First-principles data

- a Ge dangling bond (backed by two Si and one Ge) with added OH near the interface of SiO2 on relaxed Si0.75Ge0.25(001), 0.9 Å into the Si0.75Ge0.25 from interface 1: HISS (remark: one site in one model; one charge is only metastable; a lower structure may be missing; the passivant also bonds to other atoms; its rebonding leaves an atom further out short of a bond; the same calculation in HSE06 missed its lab check) Et − Ev (+2/+1), Si0.75Ge0.25 -0.09 eV, Et − Ev (+2/0), Si0.75Ge0.25 -0.16 eV, Et − Ev (+1/0), Si0.75Ge0.25 -0.24 eV